First-principles data

formula	space group	case	method	remark	result
CoPt4Pd(110) surface	No. 123	t_film = 5.8 Å	PBEsol	-	DOS within ~0.2 eV of EF 1.477 states/eV per atom; spin polarisation of the electronic states near the Fermi level -21.37 %; max. atomic spin moment ms 2.131 μB
Ca4LaSe5(110) surface	No. 139	t_film = 8.9 Å	r²SCAN	-	DOS within ~0.2 eV of EF 0.188 states/eV per atom
ordered Ta2W0.5Mo0.5	No. 123	-	N12	-	DOS within ~0.2 eV of EF 0.983 states/eV per atom
Au2Ag8Zn(110) surface	No. 12	t_film = 7.8 Å	PBEsol	doubtful	DOS within ~0.2 eV of EF 0.285 states/eV per atom